Calculated properties

1. 4H-silicon carbide, Ta in an interstitial position, total magnetization (μB): 0 for q = +3, 1 for q = +2: HISS (remark: from an extrapolated curve; such barriers missed their lab check, and real ones can be far lower) E$_b$,n (classical, CC diagram, q = +3 before capture) 1.80 eV
2. α-Al2O3 (R-3c), vacancy of Al, net spin 1 μB at charge -2 and 0 μB at charge -3: DD-r2SCAN (remark: from an extrapolated curve; such barriers missed their lab check, and real ones can be far lower) classical thermal barrier for hole capture from the 1D configuration-coordinate model, starting charge state -3 0.39 eV
3. wurtzite AlN (P63mc), Y on Al's site next to a vacancy of Al, net spin 2 μB at charge -1 and 1 μB at charge -2, in a metastable form at charge -1: DD-r2SCAN (remark: the carrier changes its orbital on the way; from an extrapolated curve; such barriers missed their lab check, and real ones can be far lower) classical thermal barrier for hole capture from the 1D configuration-coordinate model, starting charge state -2 1.28 eV
4. germanium, vacancy–F complex (V$_{\mathrm{Ge}}$–F$_{\mathrm{i}}$), total magnetization (μB): 1 for q = 0, 2 for q = -1: hybrid DFT (HSE06) (remark: the spin is unsure; from an extrapolated curve; such barriers missed their lab check, and real ones can be far lower) E$_b$,n (classical, CC diagram, q = 0 before capture) 0.31 eV, classical thermal barrier for hole capture from the 1D configuration-coordinate model, starting charge state -1 0.19 eV
5. monoclinic hafnium oxide (P2$_1$/c), H–H complex (H$_{\mathrm{i}}$–H$_{\mathrm{i}}$), total magnetization (μB): 0 for q = +2, 1 for q = +1: DD-r2SCAN (remark: one charge is never the lowest (negative U); the pair isn't bound at some charges; from an extrapolated curve; such barriers missed their lab check, and real ones can be far lower) E$_b$,n (classical, CC diagram, q = +2 before capture) 0.00 eV, Marcus barrier for electron capture in charge state +2 0.01 eV
6. β-Si3N4 (P63/m), P on Si's site next to interstitial H, net spin 1 μB at charge -1 and 0 μB at charge -2: HISS (remark: it has rearranged away from the named sites; one charge is never the lowest (negative U); such barriers missed their lab check, and real ones can be far lower) E$_b$,n (classical, CC diagram, q = -1 before capture) 0.13 eV, Marcus barrier for electron capture in charge state -1 0.06 eV, hole capture barrier from Marcus theory (initial charge state -2) 2.16 eV
7. HZO (Pc), Zr vacancy, total magnetic moment 1 μB for q = -3 and 0 μB for q = -4, metastable configuration at q = -4: hybrid DFT (HSE06) (remark: one charge is never the lowest (negative U); the carrier changes its orbital on the way; such barriers missed their lab check, and real ones can be far lower) E$_b$,n (classical, CC diagram, q = -3 before capture) 0.71 eV, Marcus barrier for electron capture in charge state -3 0.83 eV
8. IGZO (P2/m), vacancy–vacancy complex (V$_{\mathrm{O}}$–V$_{\mathrm{Zn}}$), cation-ordered structure, O site coordinated by 2 Ga + 2 Zn (mean distance 1.99 Å), total magnetic moment 1 μB for q = +1 and 0 μB for q = 0: DD-r2SCAN (remark: one charge is never the lowest (negative U); the carrier changes its orbital on the way; from an extrapolated curve; such barriers missed their lab check, and real ones can be far lower) classical thermal barrier for hole capture from the 1D configuration-coordinate model, starting charge state 0 0.01 eV
9. α-quartz silica, Mg–Sn complex (Mg$_{\mathrm{Si}}$–Sn$_{\mathrm{Si}}$), total magnetization (μB): 1 for q = +1, 0 for q = 0: DFT (r2SCAN) (remark: it has rearranged away from the named sites; the same atoms are lower as another defect; from an extrapolated curve; such barriers missed their lab check, and real ones can be far lower) classical thermal barrier for hole capture from the 1D configuration-coordinate model, starting charge state 0 0.05 eV, hole capture barrier from Marcus theory (initial charge state 0) 0.08 eV
10. silicon, Au–In complex (Au$_{\mathrm{Si}}$–In$_{\mathrm{Si}}$), total magnetization (μB): 2 for q = 0, 1 for q = -1: hybrid DFT (HSE06) (remark: the spin is unsure; from an extrapolated curve; such barriers missed their lab check, and real ones can be far lower) E$_b$,n (classical, CC diagram, q = 0 before capture) 0.26 eV
11. m-zirconia, Zr vacancy, total magnetization (μB): 1 for q = -3, 0 for q = -4: DFT (r2SCAN) (remark: one charge is never the lowest (negative U); the carrier changes its orbital on the way; such barriers missed their lab check, and real ones can be far lower) E$_b$,n (classical, CC diagram, q = -3 before capture) 0.41 eV
12. sinoite (disilicon dinitride oxide), Si vacancy, total magnetic moment 0 μB for q = -2 and 1 μB for q = -3, metastable configuration at q = -2: HISS (remark: a lower electronic state was found; the carrier changes its orbital on the way; one vibration describes it poorly; from an extrapolated curve; such barriers missed their lab check, and real ones can be far lower) E$_b$,n (classical, CC diagram, q = -2 before capture) 0.09 eV
13. cubic diamond (carbon), substitutional Ga, total magnetization (μB): 2 for q = +1, 1 for q = 0: DFT (r2SCAN) (remark: the carrier changes its orbital on the way; one charge would lose its carrier to a band; from an extrapolated curve; such barriers missed their lab check, and real ones can be far lower) classical thermal barrier for hole capture from the 1D configuration-coordinate model, starting charge state 0 0.08 eV
14. wurtzite GaN (P63mc), Ga on N's site, net spin 0 μB at charge +4 and 1 μB at charge +3: HISS (remark: one charge is never the lowest (negative U); an unsure charge correction; from an extrapolated curve; such barriers missed their lab check, and real ones can be far lower) E$_b$,n (classical, CC diagram, q = +4 before capture) 1.73 eV
15. wurtzite ZnO (P63mc), vacancy of O, net spin 0 μB at charge +2 and 1 μB at charge +1: DD-r2SCAN (remark: one charge is never the lowest (negative U); such barriers missed their lab check, and real ones can be far lower) classical thermal barrier for hole capture from the 1D configuration-coordinate model, starting charge state +1 0.29 eV
16. gallium arsenide, Pt substitutional on Ga, total magnetization (μB): 2 for q = +1, 3 for q = 0: hybrid DFT (HSE06) (remark: the spin is unsure; from an extrapolated curve; such barriers missed their lab check, and real ones can be far lower) classical thermal barrier for hole capture from the 1D configuration-coordinate model, starting charge state 0 0.04 eV
17. monoclinic gallium oxide, N substitutional on O, 3-fold Ga-coordinated O site, mean distance 1.91 Å, total magnetic moment 0 μB for q = +3 and 1 μB for q = +2, metastable configuration for q = +3: DD-r2SCAN (remark: one charge is never the lowest (negative U); a lower electronic state was found; from an extrapolated curve; such barriers missed their lab check, and real ones can be far lower) E$_b$,n (classical, CC diagram, q = +3 before capture) 1.33 eV
18. c-indium oxide, S substitutional on O, total magnetization (μB): 1 for q = +1, 0 for q = 0: DFT (r2SCAN) (remark: one charge is never the lowest (negative U); the host also self-traps holes; from an extrapolated curve; such barriers missed their lab check, and real ones can be far lower) classical thermal barrier for hole capture from the 1D configuration-coordinate model, starting charge state 0 0.02 eV, hole capture barrier from Marcus theory (initial charge state 0) 0.04 eV